Calculations on the (11-20) face of GaAlAs2 (space group P3m1) (4.0 Å slab) with PBEsol yield a mean nearest-neighbour (NN) spacing of 2.407 Å, a geometric slab thickness excluding atomic radii of 2.487 Å and a shortest nearest-neighbor distance of 2.404 Å. Calculations on a neutral vacant W site (Va_{W}) in δ-WN (space group P-6m2) (36 atoms per supercell) with PBEsol yield a mean radial shift ⟨Δr⟩ of the defect's first neighbours (negative if inward) of 0.042 Å and a greatest distance moved by any host atom of 0.145 Å. Calculations on the (100) face of Ni2GaAs (space group Pmn21) (10.4 Å slab) with LDA yield a DOS at the Fermi level of 0.493 states/eV per atom. With PBEsol, we obtain for an As dopant on a P site (As_{P}) in CsMn2P2 (space group I4/mmm) (10% As substitution) a length of lattice vector a of 3.757 Å, a lattice constant c of 14.55 Å, an avg. dopant–NN distance (4 neighbors) of 2.361 Å and a relative change in volume per atom of 0.735 %. Calculations on the (0001) face of GaAs (space group R-3m) (6.7 Å slab) with PBEsol+D3 yield a calculated Eg of 0.56 eV. In experiments on bulk GaAs (cubic, F-43m), the band gap is 1.42 eV (direct). Calculations on the (100) face of tetragonal Pt2Si (5.9 Å slab) with PBE yield an average DOS within approximately ±0.2 eV of the Fermi level of 0.377 states/eV per atom. With PBEsol0, we obtain for BiSb3Se2Te4 (space group Cm) a calculated widest gap in the density of states around EF of 0.702 eV and a calculated E_LUMO − E_HOMO of 0.702 eV. Calculations on the (010) surface of MnP-type ZrTe (space group Pnma) (5.6 Å film) with LDA yield a calculated Eg of 0.00 eV. Calculations on the (111) face of cubic YSn3 (10.7 Å slab) with LDA yield a calculated Eg of 0.00 eV. With r2SCAN+rVV10, we obtain for a 2D form of HfTiSe2Te2 (space group P2/m) (1L) an average DOS within approximately ±0.2 eV of the Fermi level of 0.243 states/eV per atom. With rev-vdW-DF2, we obtain for a 2D form of CdI2-type GeI2 (space group P-3m1) (2 ML) an electron affinity χ of 3.96 eV. With PBEsol, we obtain for Cs4Sn3PbI12 (space group Im-3m) an average volume per atom of 47.3 Å³ per atom. Calculations on a 2D form of HfTaSn2S8 (space group P2/m) (1L) with rev-vdW-DF2 yield an electron work function of 6.03 eV. Calculations on a neutral B-on-C antisite (site 1 of 3) in LiBC5 (space group Amm2) (28-atom cell) with PBE yield an average DOS within approximately ±0.4 eV of the Fermi level of 0.075 states/eV per atom. Calculations on SrCaSn2O6 (space group Fm-3m) with PBE yield a bulk modulus B0 of 145 GPa. Calculations on the (001) face of alpha-Ta (8.3 Å slab) with PBE yield a mean nearest-neighbour (NN) spacing of 2.784 Å, a geometric slab thickness excluding atomic radii of 6.268 Å and a shortest nearest-neighbor distance of 2.757 Å. Calculations on the (010) face of Cd2MnS3 (space group Imm2) (12.1 Å slab) with PBE yield an ionization energy of 5.15 eV. With LDA, we obtain for the (001) face of VSi2 (space group Fddd) (6.2 Å slab) an E_surf of 2.43 J/m2. With r²SCAN, we obtain for stannite Cu2CdGeSe4 (space group I-42m) a calculated widest gap in the density of states around EF of 0.251 eV and a calculated E_LUMO − E_HOMO of 0.157 eV. In experiments on it, the band gap is 1.29 eV (stannite, 300 K, indirect). Calculations on the (110) face of MnAu2Al (space group Fm-3m) (4.5 Å slab) with PW91 yield an average DOS within approximately ±0.2 eV of the Fermi level of 0.468 states/eV per atom, a spin polarization near EF of -9.88 % and a largest single-site spin moment (m_max) of 4.464 μ_B. With PBE+D3(BJ), we obtain for a 2D form of MoSeTe (space group P3m1) (1L) (remark: doubtful) an ionization energy of 5.47 eV. Calculations on a neutral vacant P site (Va_{P}) (next to 2 Al and 2 Ga) in Ga4Al2P3Sb3 (space group P-4m2) (24-atom simulation cell, with respect to the elemental phases) with PET-MAD-S 1.6 (machine-learned potential) yield a formation energy of 3.21 eV. Calculations on Sc8AlInN10 (space group P2/m) with LAK (remark: doubtful: it includes the strain energy of another functional's geometry) yield a mixing energy relative to Sc4InN5 and Sc4AlN5 in the R-3m structure of 14.56 meV atom⁻¹. With HSE06, we obtain for zinc-blende AlP (space group F-43m) a calculated minimum direct band gap of 4.163 eV. In experiments on it, the smallest direct gap is 3.63 eV (zincblende, 4 K, optical).